According to LDA on rescaled PBEsol geometries, the (2 2 1̄) facet of ruthenium aluminide in Pm3̄m, cubic (off-axis (110), non-reconstructed, step termination of lowest PBEsol energy at midpoint μ, min. coordination 7 at Al, aluminum surplus of 0.5 atoms/period after accounting for bulk and terraces) (remark: not checked against measurements) has an electron work function of 4.8 eV.
At the r2SCAN+rVV10 level, the band of the Ge-N stretch of NH2 bonded to Ge (mixed with the wag of NH2 bonded to Ge; the lower in wavenumber of 2 such; one mode per cell) at the reacting site after the step NH3(g) → NH2* + H* (at the two atoms of one dimer (bare Ge and bare Ge)) on Si(001)-2×1 with all other surface sites capped by H (in-plane cell area of 2.4 nm²) (remark: the product may have lower forms) shows a wave number (harmonic) of 526 1/cm and a harmonic frequency with H replaced by D of 429 1/cm.
According to RPBE//rev-vdW-DF2, the dissociation step H₂(a) → 2 H(a) on Ru(0001) bearing an adlayer of 1.3 EtCp per square nanometre (in-plane cell area 1.59 nm²) (remark: an adsorbed state may be short-lived) has an E_a from the adsorbed reactant of 0.20 eV.
According to LDA, P21/c HfO₂ with 6.25% of the cations replaced by Si (Hf₃₀Si₂O₆₄ SQS supercell, one configuration, matched to the polar phase's (001) plane at -3% biaxial strain, own lowest-energy orientation) (remark: not checked against measurements) has a relative energy (polar Pca2_1 film = 0) of -49.7 meV per formula unit.
At the HSE06 on r2SCAN+rVV10 geometries level, a freestanding (001)-oriented tetragonal Hf₀.₅Zr₀.₅O₂ (P42/nmc) thin film with a thickness of 6 cation layers (hkl relative to a 3.6 Å × 3.6 Å × 5.2 Å cell, alternating Hf and Zr cation planes, each surface covered with 3 H₂O per 26 Å² cell) (remark: not checked against measurements) shows a relative energy of the parent bulk polymorph, referenced to bulk monoclinic P21/c of 124.3 meV per cation.
According to RPBE//rev-vdW-DF2, BH₂F* → BHF* + H* on Mo(110) (remark: not checked against measurements) has a reaction energy with each species adsorbed separately of -0.38 eV.
At the HSE06 level, Hᵢ in hexagonal lanthanum oxide (charge 0, spin 1/2, about D3d symmetry, nucleus: O with 6 La at 2.72 to 2.74 Å and 1 H at 3.05 Å, 3.05 Å from the atom with the most spin, mean of 2 alike) (remark: this charge is never the stable one) shows a Fermi contact hyperfine coupling a_iso of ¹⁷O of -1.47 MHz, an anisotropic part b of the ¹⁷O hyperfine interaction (A∥ = a_iso + 2b) of -1.66 MHz, a ¹⁷O NQCC of 0.53 MHz, an EFG asymmetry (V_xx − V_yy)/V_zz of 0.00, a Voronoi spin population of the atom of 0.008 electrons and a p-orbital spin population in the atom's PAW sphere of 0.008 electrons.
According to CCSD(T)//ωB97X-D3(BJ), the gas-phase dissociative electron attachment e⁻ + MgH(NEtMe) → Mg(NEtMe) + H⁻ (remark: not checked against measurements) has a thermochemical reaction threshold ΔE(0 K) of 2.28 eV.
According to r2SCAN+rVV10, a freestanding (100)-oriented tetragonal HfO₂ (P42/nmc) thin film with a thickness of 8 cation layers (Miller indices referred to a 3.6 × 3.6 × 5.2 Å cell, NH substituted for O, 1 per 37 Å² surface cell on each side) (remark: not checked against measurements; the film left that phase as it relaxed, and what it became depends on the search; rough, as the bare film leaves this phase) has a reaction energy relative to the bare film per O replaced by NH, with NH₃ consumed and H₂O released (negative if favorable) of 1.186 eV.
At the DD-r2SCAN level, the C_O–N_O complex in monoclinic gallium oxide (minimum-energy configuration at every charge state) (remark: its two charges lie on unlike sites or axes; not checked against measurements) shows a (-/+) defect level above the top of the valence band of 3.41 eV, a linear pressure coefficient of ε(+1/-1) − E_VBM of 0 meV/GPa and a pressure coefficient of E_C − ε(+1/-1) of 45 meV/GPa.
At the binary-encounter-Bethe (BEB) theory on Hartree-Fock orbitals with an ωB97M-V threshold level, gaseous P(CF3)2 (name: bis(trifluoromethyl)phosphorus) (remark: not checked against measurements) shows an electron-impact ionisation rate coefficient for Maxwellian electrons at kT = 2 eV of 7.4e-17 m³/s, an electron-impact ionisation rate coefficient for Maxwellian electrons at kT = 3 eV of 7.3e-16 m³/s, an electron-impact ionisation rate coefficient for Maxwellian electrons at kT = 5 eV of 6.2e-15 m³/s and an electron-impact ionisation rate coefficient for Maxwellian electrons at kT = 10 eV of 4.4e-14 m³/s.
At the r2SCAN-D4//ωB97X-D3(BJ) level, the gas-phase dissociative electron attachment e⁻ + AlMe2(OSiMe3) → AlMe2 + OSiMe3⁻ (remark: not checked against measurements) shows a thermochemical reaction threshold ΔE(0 K) of 2.83 eV.
According to ωB97M-V//ωB97X-D3(BJ), the gas-phase dissociation Ru(CO)3(NCMe)⁺ → Ru(CO)2(NCMe)⁺ + CO (NCMe: acetonitrile) (remark: not checked against measurements; far from the other functionals) has an energy change on dissociation at 0 K of 1.45 eV.
According to optB88-vdW//r2SCAN+rVV10, the reaction AcOH → C2H3O2* + H* (by C-H scission; AcOH = acetic acid) on bare Co(0001) (0.84 nm² cell) (remark: not checked against measurements) has a reaction energy to the adsorbed products, relative to the separated reactants of -0.58 eV.
At the r2SCAN level, an extra Ca atom in amorphous silicon oxycarbide with 9% C and no H (charge 0, mean over cells' lowest sites) (remark: not checked against measurements; the glass is a bond-switching model) shows a solution energy referenced to bulk Ca of -1.67 eV and a formation energy with μ_Ca set to the energy of an isolated Ca atom of -3.77 eV.
According to r2SCAN, Y+Nb co-substituted HfO₂ with the tetragonal P42/nmc structure (cation-site fractions: 3.12% Y, 3.12% Nb) (stress-free, Hf₃₀YNbO₆₄ SQS supercell, one configuration) (remark: not checked against measurements) has a min(a_pc, b_pc, c_pc) of 5.065 Å, a b_pc (a_pc ≤ b_pc ≤ c_pc) of 5.070 Å and a length of the longest pseudocubic cell edge of 5.212 Å.
At the r2SCAN+rVV10 level, Rh ad-cluster of 3 atoms on Cu(100) (most stable structure located, not reacted with the substrate) (remark: this method missed its lab check) shows an island binding energy per atom with respect to well-separated adatoms (> 0 if bound) of 0.53 eV, an energy required to detach a single atom from the cluster onto the bare surface as an isolated adatom of 0.88 eV, an energy per atom above the bulk-metal reference of 1.17 eV and a cluster binding energy per atom with respect to atoms in vacuum (> 0 if bound) of 4.62 eV.
At the HSE06 level, Rh_Zr in ferroelectric orthorhombic zirconia shows a shortest Rh–O bond length, q = -1 of 2.00 Å, a magnitude of the Rh displacement from its lattice site for defect charge -1 of 0.37 Å, a shortest Rh–O bond length, q = -2 of 2.07 Å, a magnitude of the Rh displacement from its lattice site for defect charge -2 of 0.34 Å, a shortest Rh–O bond length, q = -3 of 2.00 Å and a magnitude of the Rh displacement from its lattice site for defect charge -3 of 0.98 Å.
According to r2SCAN, interstitial B diffusion in copper dialuminide in I4/mcm, tetragonal (highest-energy TS for 3D migration, B coordination: 2 Al + 2 Cu) (remark: rough, from a coarse k-mesh) has a V_rel of 12.7 Å3.
At the HSE06 on r2SCAN geometries level, an O atom (bonded to 1 In and 2 Ga; 3.51 Å from the defect) at an O vacancy (charge 0; the missing O was bonded to 2 In and 2 Zn; nearest metals In at 1.4 Å, Zn at 1.8 Å, In at 2.4 Å, Zn at 2.8 Å and In at 3.8 Å) in amorphous InGaZnO4 (remark: such values missed their lab check; a learned potential made the glass) shows a ¹⁷O quadrupole coupling constant (C_Q) of 5.63 MHz.
At the ωB97X-D3(BJ) level, gaseous Ru(CO)3(thf)⁺ (doublet, cation of: tricarbonyl(tetrahydrofuran)ruthenium) shows a vibrational zero-point energy of 3.953 eV.
According to r2SCAN, a Ga atom (bonded to 4 O; 3.89 Å from the defect) at interstitial H (charge -1; as H on metal; nearest metals Zn at 1.6 Å, Zn at 1.7 Å, Zn at 2.9 Å, Ga at 3.0 Å and Zn at 3.2 Å) in gallium zinc oxide (amorphous, 1 Ga per 2 Zn) (remark: such values missed their lab check; a learned potential made the glass; usually not the lowest form at this charge) has a ⁷¹Ga quadrupolar coupling constant C_Q of -9.9 MHz and an electric-field-gradient (EFG) asymmetry η of 0.58.
According to RPBE ΔSCF on r2SCAN+rVV10 geometries, a C atom (bonded to H and 2 C, and to 2 W of the surface; one of 2 alike) of intact adsorbed pyrrole on clean (110) surface of tungsten (adsorption density 0.88 nm⁻²) (remark: not checked against measurements) has a core-level C 1s binding-energy shift (relative to C bonded to H and 2 C in gaseous pyrrole, after adding the adsorbate-free surface's work function) of -0.76 eV.
At the ωB97M-V/SMD//B3LYP-D4 level, the aqueous cleavage of the Si-O bond of SiH-O at a corner of the cage Si4O6, whose other corners bear H (a cluster model of hydrogen silsesquioxane) by HF (explicit solvation by 3 further H2O, 1 mol dm⁻³ etchant, by an associative mechanism) (remark: this method missed its lab check) shows a ΔG‡ at 25 °C (maximum rise in G from the reactants or any prior minimum) of 38.7 kJ/mol, a log10 of the Eyring rate constant per bond (s⁻¹) at 25 °C and 1 M etchant of 6.0 and a base-10 logarithm of the second-order rate constant per bond in L/(mol·s) from the Eyring equation at 25 °C and infinite dilution of 6.0.